YInSe2 (space group R-3m); r²SCAN; arithmetic mean of the Voigt and Reuss shear moduli 23.78 GPa; E_Hill 59.75 GPa; elastic modulus C11 75.54 GPa; elastic modulus C12 20.68 GPa; elastic modulus C13 25.47 GPa; elastic modulus C33 73.19 GPa
Cs2KIrH6 (space group Fm-3m); PET-MAD-S 1.6 (machine-learned potential); arithmetic mean of the Voigt and Reuss shear moduli 13.89 GPa; E_Hill 34.74 GPa; elastic modulus C11 40.80 GPa; elastic modulus C12 14.44 GPa; elastic modulus C44 14.38 GPa; Voigt-Reuss-Hill Poisson ratio ν_VRH 0.251
YScFe2CGe2 (space group Cm); MACE-MPA-0 (machine-learned potential); arithmetic mean of the Voigt and Reuss shear moduli 49.57 GPa; E_Hill 129.2 GPa; Voigt-Reuss-Hill Poisson ratio ν_VRH 0.303; polycrystalline P-wave velocity 5.308 km/s; shear sound speed (polycrystalline) 2.821 km/s; elastic Debye temperature θ_D 377.7 K
Sc5CuSe5S3 (space group Cm); PET-MAD-S 1.6 (machine-learned potential); arithmetic mean of the Voigt and Reuss shear moduli 23.28 GPa; E_Hill 62.57 GPa; Γ-point frequency of the computational cell's topmost phonon branch 345.5 cm⁻¹; enthalpy of mixing ΔH_mix from the F-43m end members Sc5CuS8 and Sc5CuSe8 -1.516 meV atom⁻¹; Voigt-Reuss-Hill Poisson ratio ν_VRH 0.344; polycrystalline P-wave velocity 4.938 km/s
NbCoPb (space group F-43m); SevenNet-0 (machine-learned potential); arithmetic mean of the Voigt and Reuss shear moduli 26.31 GPa; E_Hill 74.48 GPa; elastic modulus C11 224.9 GPa; elastic modulus C12 107.3 GPa; elastic modulus C44 14.31 GPa; Voigt-Reuss-Hill Poisson ratio ν_VRH 0.415
Pd4Ni5 (space group I4/mmm); PET-OMat-S (machine-learned potential); arithmetic mean of the Voigt and Reuss shear moduli 68.02 GPa; E_Hill 181.1 GPa; elastic modulus C11 291.5 GPa; elastic modulus C12 95.34 GPa; elastic modulus C13 150.2 GPa; elastic modulus C33 237.2 GPa
SrPd2GaSi (space group P4/nmm); PET-MAD-S 1.6 (machine-learned potential); arithmetic mean of the Voigt and Reuss shear moduli 30.62 GPa; E_Hill 82.88 GPa; elastic modulus C11 137.9 GPa; elastic modulus C12 57.05 GPa; elastic modulus C13 81.19 GPa; elastic modulus C33 135.7 GPa
Zr4Nb2Fe3Zn3 (space group C2/m); SevenNet-0 (machine-learned potential); arithmetic mean of the Voigt and Reuss shear moduli 26.36 GPa; E_Hill 74.49 GPa; Γ-point frequency of the computational cell's topmost phonon branch 215.1 cm⁻¹; Voigt-Reuss-Hill Poisson ratio ν_VRH 0.413; polycrystalline P-wave velocity 4.839 km/s; shear sound speed (polycrystalline) 1.861 km/s
Ta5NbCd4 (space group Cmmm); PET-MAD-S 1.6 (machine-learned potential); arithmetic mean of the Voigt and Reuss shear moduli 52.81 GPa; E_Hill 138.2 GPa; Γ-point frequency of the computational cell's topmost phonon branch 218.1 cm⁻¹; enthalpy of mixing ΔH_mix from the I4/mmm end members Ta3Cd2 and Nb3Cd2 -1.572 meV atom⁻¹; Voigt-Reuss-Hill Poisson ratio ν_VRH 0.308; polycrystalline P-wave velocity 3.888 km/s
CaPtGa (space group P-6m2); PET-MAD-S 1.6 (machine-learned potential); arithmetic mean of the Voigt and Reuss shear moduli 24.66 GPa; E_Hill 66.20 GPa; elastic modulus C11 145.9 GPa; elastic modulus C12 105.9 GPa; elastic modulus C13 41.57 GPa; elastic modulus C33 62.54 GPa
GaAlSe3 (space group Cc); PET-OMat-S (machine-learned potential); arithmetic mean of the Voigt and Reuss shear moduli 20.65 GPa; E_Hill 49.49 GPa; Γ-point frequency of the computational cell's topmost phonon branch 390.1 cm⁻¹; Voigt-Reuss-Hill Poisson ratio ν_VRH 0.199; polycrystalline P-wave velocity 3.593 km/s; shear sound speed (polycrystalline) 2.204 km/s
VCo2NiSi5 (space group P3m1); SevenNet-0 (machine-learned potential); arithmetic mean of the Voigt and Reuss shear moduli 20.89 GPa; E_Hill 60.44 GPa; elastic modulus C11 230.5 GPa; elastic modulus C12 171.1 GPa; elastic modulus C13 160.9 GPa; elastic modulus C33 261.2 GPa
YPdAuAg (space group I-4m2); SevenNet-0 (machine-learned potential) (remark: doubtful: it relaxed to a cell whose proportions differ from the given one's by over 8%); arithmetic mean of the Voigt and Reuss shear moduli 14.47 GPa; E_Hill 41.14 GPa; elastic modulus C11 101.1 GPa; elastic modulus C12 68.87 GPa; elastic modulus C13 93.92 GPa; elastic modulus C33 127.6 GPa
Zr3SeS (space group Cmcm); PET-MAD-S 1.6 (machine-learned potential); arithmetic mean of the Voigt and Reuss shear moduli 43.08 GPa; E_Hill 108.7 GPa; Γ-point frequency of the computational cell's topmost phonon branch 279.7 cm⁻¹; enthalpy of mixing ΔH_mix from the I4/mmm end members Zr3Se2 and Zr3S2 14.70 meV atom⁻¹; Voigt-Reuss-Hill Poisson ratio ν_VRH 0.261; polycrystalline P-wave velocity 4.699 km/s
CdSiP2 chalcopyrite; PBEsol; arithmetic mean of the Voigt and Reuss shear moduli 40.42 GPa; E_Hill 104.3 GPa; elastic modulus C11 123.7 GPa; elastic modulus C12 61.17 GPa; elastic modulus C13 66.74 GPa; elastic modulus C33 109.0 GPa
BaPb2SrO4 (space group Cmmm); HSE06; arithmetic mean of the Voigt and Reuss shear moduli 44.65 GPa; E_Hill 115.0 GPa; Voigt-Reuss-Hill Poisson ratio ν_VRH 0.288; polycrystalline P-wave velocity 4.337 km/s; shear sound speed (polycrystalline) 2.366 km/s; elastic Debye temperature θ_D 298.1 K
MgTi4InN2 (space group P-6m2); SevenNet-0 (machine-learned potential); arithmetic mean of the Voigt and Reuss shear moduli 45.60 GPa; E_Hill 119.2 GPa; elastic modulus C11 169.8 GPa; elastic modulus C12 75.92 GPa; elastic modulus C13 64.25 GPa; elastic modulus C33 180.1 GPa
FeIr3Zn2 (space group Cmmm); PET-OMat-S (machine-learned potential); arithmetic mean of the Voigt and Reuss shear moduli 82.02 GPa; E_Hill 217.6 GPa; Voigt-Reuss-Hill Poisson ratio ν_VRH 0.327; polycrystalline P-wave velocity 4.561 km/s; shear sound speed (polycrystalline) 2.315 km/s; elastic Debye temperature θ_D 322.0 K
YTi2Ru3 (space group P4/mmm); MACE-MPA-0 (machine-learned potential); arithmetic mean of the Voigt and Reuss shear moduli 67.48 GPa; E_Hill 178.0 GPa; elastic modulus C11 338.9 GPa; elastic modulus C12 67.08 GPa; elastic modulus C13 96.41 GPa; elastic modulus C33 281.5 GPa
TiNb2As (space group I-4); SevenNet-l3i5 (machine-learned potential); arithmetic mean of the Voigt and Reuss shear moduli 42.34 GPa; E_Hill 115.8 GPa; elastic modulus C11 192.2 GPa; elastic modulus C12 122.9 GPa; elastic modulus C13 112.7 GPa; elastic modulus C33 240.6 GPa
Cd5Hg3Te8 (space group P-4); PBEsol; arithmetic mean of the Voigt and Reuss shear moduli 13.76 GPa; E_Hill 37.16 GPa; elastic modulus C11 52.30 GPa; elastic modulus C12 35.94 GPa; elastic modulus C13 35.97 GPa
Sr4SiGeO8 (space group Pc); SevenNet-0+D3(BJ) (machine-learned potential); arithmetic mean of the Voigt and Reuss shear moduli 42.44 GPa; E_Hill 109.1 GPa; Γ-point frequency of the computational cell's topmost phonon branch 907.3 cm⁻¹; enthalpy of mixing ΔH_mix from the P21/c end members Sr2SiO4 and Sr2GeO4 4.462 meV atom⁻¹; Voigt-Reuss-Hill Poisson ratio ν_VRH 0.285; polycrystalline P-wave velocity 5.473 km/s
CsKPb2Br6 (space group Amm2); PET-MAD-S 1.6 (machine-learned potential); arithmetic mean of the Voigt and Reuss shear moduli 7.62 GPa; E_Hill 20.13 GPa; Γ-point frequency of the computational cell's topmost phonon branch 147.0 cm⁻¹; enthalpy of mixing ΔH_mix from the Cmcm end members CsPbBr3 and KPbBr3 1.821 meV atom⁻¹; Voigt-Reuss-Hill Poisson ratio ν_VRH 0.320; polycrystalline P-wave velocity 2.451 km/s
Au5CuBi4 (space group I4); MACE-MPA-0 (machine-learned potential); arithmetic mean of the Voigt and Reuss shear moduli 12.94 GPa; E_Hill 36.70 GPa; elastic modulus C11 98.60 GPa; elastic modulus C12 65.32 GPa; elastic modulus C13 58.36 GPa; elastic modulus C33 108.7 GPa